With r2SCAN with HSE06 band edges, we obtain for antisite N on the Al sublattice in gallium aluminum nitride (Ga2AlN3) (Imm2, no. 44) (at the allowed chemical potentials that minimize its formation energy) a formation energy with Fermi level at valence band top (charge +2) of 5.97 eV, a formation energy with Fermi level at valence band top (charge +1) of 6.95 eV, a formation energy with Fermi level at valence band top (charge 0) of 9.21 eV, a formation energy with Fermi level at valence band top (charge -1) of 11.57 eV and a formation energy with Fermi level at valence band top (charge -2) of 15.55 eV.